| formula | space group | case | method | remark | result |
|---|---|---|---|---|---|
| Zr5S4 | I4/m | (001)-plane biaxial strain: +1.5% | r2SCAN-L | - | calculated band-gap energy 0.00 eV |
| BiPTe2S4 | P1 | - | B3LYP | - | calculated band-gap energy 2.23 eV |
| CsTlMg2Sb2 | P-3m1 | - | HSE06 | - | calculated smallest direct gap 0.889 eV |
| RbICl6 | R-3m | - | r2SCAN | - | ΔE_f -0.78 eV per atom |
| Li3N | Pm-3m | - | M06-SX | - | calculated smallest direct gap 2.707 eV |
| Ir2NpGe2 | I4/mmm | - | r2SCAN | - | atomic volume 18.1 Å³/atom |
| MgAuPd2 | P42/mmc | - | PET-OMat-S (machine-learned potential) | without LO-TO splitting | highest phonon wavenumber at q = 0 (without LO–TO splitting) 307 cm-1 |
| W13Ta3 | Amm2 | - | r2SCAN | - | longest Ta bond length in the first coordination shell 2.803 Å |